Simulation summary

- a shorted capacitor of polar (Pca21) Hf0.5Zr0.5O2 (001) between W(110) electrodes, 8 cation planes thick, ordered alloy, bcc W strained to fit the film, abrupt single-domain model, polarization counted from cubic fluorite, with Ti in place of the metal of the electrode's first plane at its top interface, polarized toward the top interface: TASK on r2SCAN+rVV10 geometries (remark: not checked against measurements; a band edge is near the Fermi level in r2SCAN+rVV10, so carriers may spill into the film; electrons in the film probably pin an interface's barrier) change of the top interface's conduction-band barrier relative to the unmodified interface -2.10 eV